Calculated properties

MoW2S6, two-dimensional crystal, +1.6% uniaxial strain in its plane, at right angles to a shortest lattice vector | DFT-PBE | electron affinity χ: 4.03 eV
TiHf2S6, two-dimensional crystal | rev-vdW-DF2 | electron affinity χ: 5.72 eV
ReVS4, two-dimensional crystal, on the lattice of MoReS4 | PBE+SOC | electron affinity χ: 4.55 eV
Sb2Te3 (antimony(III) telluride), two-dimensional crystal, -3% biaxial strain in its plane | DFT-PBEsol | electron affinity χ: 3.76 eV
TiSn3S8, sheet, on the lattice of ZrSn3S8 | DFT-PBE | electron affinity χ: 5.96 eV
MoS2 (molybdenum disulphide), two-dimensional crystal, +1% uniaxial strain along a shortest lattice vector | RPBE | electron affinity χ: 4.36 eV
CdZnCl4, two-dimensional crystal | DFT-PBEsol | electron affinity χ: 3.65 eV
BiSbTe3, sheet, +1.6% biaxial strain in its plane | PBEsol+D3 | electron affinity χ: 4.56 eV